Computed values

SrZnSnSe4 (Fdd2) by r²SCAN -> density 4.90 g/cm³, energy above competing phases -5 meV/atom, cohesive energy 3.49 eV/atom; vs observed: SrZnSnSe4 (orthorhombic): density 5.009 g/cm³ (X-ray density)
ordered Hg0.5Zn0.5Se (P-4m2) by r2SCAN+rVV10 -> density 6.90 g/cm³, energy above competing phases 27 meV/atom, cohesive energy 2.47 eV/atom
Sc6Ga2O (Fm-3m) by r2SCAN+rVV10 -> density 4.25 g/cm³, energy above competing phases 48 meV/atom, cohesive energy 4.87 eV/atom, states at Fermi level 0.74 per eV per atom
Ba8Bi4O17 (Cm) by r2SCAN+rVV10 -> density 7.13 g/cm³, energy above competing phases 11 meV/atom, cohesive energy 4.89 eV/atom
HfTa63N64 (Fm-3m), no spin by r²SCAN -> density 15.11 g/cm³, cohesive energy 7.36 eV/atom, states at Fermi level 0.313 per eV per atom
SrNb15C8 (Cm) by r²SCAN -> density 7.50 g/cm³, energy above competing phases 191 meV/atom, cohesive energy 7.02 eV/atom, states at Fermi level 0.49 per eV per atom
Ag2BeSiTe4 (I-4) by r2SCAN+rVV10 -> density 5.74 g/cm³, energy above competing phases 4 meV/atom, cohesive energy 3.31 eV/atom
Ni2InSbO6 (R3) by r²SCAN -> density 6.77 g/cm³, energy above competing phases 5 meV/atom, cohesive energy 4.63 eV/atom